First-principles data

MACE-MPA-0 (machine-learned potential) run on ZrAg5 (space group C2/m) finished: heat of formation = 0.01 eV per atom
r2SCAN meta-GGA run on Ni3Zn (space group Pm-3m) finished: density of states within about 0.4 eV of the Fermi energy = 0.845 states/eV per atom, spin polarization P close to the Fermi level = -55.01 %, maximum local spin moment = 0.502 μB
r²SCAN+D3(BJ) run on Sn2Ge3 (space group Cm), neutral missing tin atom (site 4 of 4), periodic cell with 30 atoms finished: density of states within about 0.4 eV of the Fermi energy = 0.239 states/eV per atom
HSE12 run on La5Ag2Sb (space group I4/mcm) finished: density of states within about 0.4 eV of the Fermi energy = 0.834 states/eV per atom
N12 run on Cd6SSeTe4 (space group P3m1), neutral Se-on-Te antisite (site 1 of 4), 36-atom cell, from the pure elements (remark: doubtful: it includes the strain energy of another functional's geometry) finished: E_f = -0.28 eV
HSE06 hybrid DFT run on hexagonal InGaO3 (space group P63/mmc), phosphorus substitutional on indium, 1 in every 8 substituted (remark: doubtful) finished: calculated largest energy gap near the Fermi level = 1.640 eV [measured: undoped InGaO3 (β-Ga2O3 type, C2/m): band gap 3.3 eV (approximate)]
r2SCAN meta-GGA run on Hf3Zr3FeSe2 (space group P31m) finished: cell length a = 7.518 angstrom, c lattice constant = 6.981 angstrom, density ρ = 9.941 g/cm^3, mean nearest-neighbour distance = 2.711 angstrom, average distance d_avg from Hf to the 2 nearest atoms = 2.712 angstrom
rVV10 run on (001) TiNbSi4 surface (space group C2/m), 14.3 Å thin film finished: WF = 4.52 eV
HISS run on Ir4Rh2Co2Al7Ga (space group C2/m), close pair (remark: doubtful: it includes the strain energy of another functional's geometry) finished: E_int of the pair (< 0 for attraction) = -0.002 eV
r²SCAN+rVV10 run on 1T-platinum(IV) selenide (space group P-3m1), ruthenium substitutional on platinum, 1 in every 9 substituted finished: cell length a = 3.741 angstrom, c lattice constant = 5.067 angstrom, doped-site bond distance d_avg, averaged over the 6 nearest neighbours = 2.481 angstrom, relative variation of the volume per atom = -3.487 %
r²SCAN+D3(BJ) run on Li2YO6I (space group R-3), tellurium substitutional on iodine, 1 in every 4 substituted finished: net spin magnetisation per cell = 1 μB, maximum local spin moment = 0.143 μB
PET-MAD-S 1.6 (machine-learned potential) run on (0001) Y4Ir2Pd surface (space group R-3m), 15.6 Å thin film finished: surface energy γ = 0.95 J/m²
r²SCAN+rVV10 run on V8Mo3WNi4 (space group I4/mmm) finished: density of states within about 0.4 eV of the Fermi energy = 1.153 states/eV per atom
r²SCAN+D3(BJ) run on InBi4Te7 (space group P-3m1) finished: density of states within about 0.4 eV of the Fermi energy = 0.209 states/eV per atom
r2SCAN meta-GGA run on Pd5AuIn6 (space group P2/m), neutral carbon interstitial, periodic cell with 24 atoms finished: density of states within about 0.4 eV of the Fermi energy = 0.270 states/eV per atom
r2SCAN meta-GGA run on (10-10) SrAu6Si surface (space group R-3m), 5.8 Å thin film finished: mean nearest-neighbour distance = 2.553 angstrom, distance between the top and bottom atomic planes of the slab = 5.198 angstrom, shortest interatomic distance = 2.412 angstrom
DD-RSH-CAM run on Cs2Na4CuAgO4 (space group Cmmm) finished: median optical transition energy = 9.073 eV
HISS run on (100) Cs2CaI4 surface (space group I4/mmm), 9.1 Å thin film finished: calculated VBM–CBM gap = 4.70 eV
r²SCAN+SOC run on BaMg6Zn4 (space group P-6m2) finished: density of states within about 0.4 eV of the Fermi energy = 0.385 states/eV per atom
DFT-LDA run on Sc3Te4 (space group Pbam), bromine substitutional on tellurium (4-fold site), 1 in every 16 substituted finished: density of states within about 0.4 eV of the Fermi energy = 0.508 states/eV per atom
HSE06 hybrid DFT run on Ag5Al (space group P4/mmm), neutral missing aluminum atom, Ag-rich environment, 24 atoms per supercell (remark: doubtful: it includes the strain energy of another functional's geometry) finished: E_f = 0.61 eV
vdW-DF3-opt2 run on SrLaSi4 (space group I-4m2), neutral missing strontium atom, periodic cell with 30 atoms finished: density of states within about 0.4 eV of the Fermi energy = 0.321 states/eV per atom
r2SCAN meta-GGA run on Si6CGe5 (space group C2), tin substitutional on silicon (site 2 of 3), 1 in every 24 substituted finished: cell length a = 11.94 angstrom, lattice parameter b = 5.359 angstrom, c lattice constant = 7.599 angstrom, average distance from the dopant site to its nearest neighbor = 2.278 angstrom, relative variation of the volume per atom = 1.389 %
vdW-DF run on thortveitite-type scandium pyrosilicate, niobium substitutional on silicon, 1 in every 8 substituted finished: net spin magnetisation per cell = 1 μB, maximum local spin moment = 0.596 μB
GGA-PBEsol run on V6Ir3Rh (space group Amm2) finished: mean atomic volume = 13.3 Å^3/atom
GGA-PBEsol run on Pt2Pd4B (space group Fddd), neutral missing palladium atom, periodic cell with 28 atoms finished: density of states within about 0.4 eV of the Fermi energy = 0.964 states/eV per atom
HSE06 hybrid DFT run on In3Ga5P2As6 (space group Cm) finished: calculated largest energy gap near the Fermi level = 0.646 eV, calculated HOMO-LUMO gap = 0.646 eV
HSE06 hybrid DFT run on Pt5Cu6Zn (space group Immm) finished: density of states within about 0.4 eV of the Fermi energy = 0.311 states/eV per atom
PBEsol+DMFT run on CrAl (space group Fd-3m) finished: largest screened d-shell local moment in the paramagnetic phase = 0.272 μB, largest instantaneous d-shell moment m_inst = 2.104 μB
PET-OMAD-S (machine-learned potential) run on (001) AgAl3 surface (space group P4/nmm), 15.8 Å thin film finished: surface energy γ = 1.15 J/m²
GGA-PBEsol run on KLaFe2O6 (space group P4/mmm), Mn substituting for Fe, 1 in 8 finished: density of states within about 0.4 eV of the Fermi energy = 0.325 states/eV per atom, spin polarization P close to the Fermi level = -19.90 %, net spin magnetisation per cell = 25.56 μB, maximum local spin moment = 2.578 μB
HSE06 hybrid DFT run on Ge2Bi2Te5 (space group R3m), antimony substitutional on bismuth (site 2 of 2), 1 in every 8 substituted (remark: doubtful: it includes the strain energy of another functional's geometry) finished: substitution energy = 0.27 eV